The reaction MoO2Cl2 → MoO2Cl* + Cl* at a full inhibitor layer of 3-hexyne (bound by hexyne + H* → C6H11*; 2.5 per nm²), less one molecule per cell, on amorphous HfO2 with 6.7 OH per 100 Å² of surface (1.19 nm² supercell) was studied in rev-vdW-DF2//r²SCAN+rVV10 (remark: not checked against measurements; in the adsorbed product the ligand only bridges to the surface; one patch of a glass that a learned potential made), where its reaction energy from the separated reactants to the adsorbed products equals -1.33 eV.